Q: What does HSE06 hybrid DFT give for hexagonal ZrO (+1.6% uniaxial strain along [1-100])?
A: The DOS near EF (about ±0.2 eV) is 0.021 states/eV per atom, the E(ε) − E(0) is 3.221 meV/atom and the longitudinal stress in uniaxial tension (+) or compression (−) is 5.045 GPa.

Task: estimate the r2SCAN meta-GGA result for Pd3Mo (space group R-3m, No. 166) (+4.5% shear strain between [1-100] and [11-20]).
Answer: DOS near EF (about ±0.2 eV) 0.950 states/eV per atom, mean carrier speed at the Fermi energy 4.178 10⁵ m/s, E(ε) − E(0) 3.674 meV/atom and shearing stress (τ) 1.725 GPa

Q: What does DFT-LDA give for Ga3As2Sb (space group P3m1, No. 156) (on the lattice of In3As2Sb)?
A: The DOS near EF (about ±0.2 eV) is 0.077 states/eV per atom.

Task: estimate the DFT (PBEsol) result for Ag4SrP2 (space group R-3m).
Answer: DOS near EF (about ±0.2 eV) 0.116 states/eV per atom, shear modulus (VRH average) 25.53 GPa, Hill-averaged Young's modulus 69.08 GPa, C11 143.4 GPa, C12 75.72 GPa and C13 45.60 GPa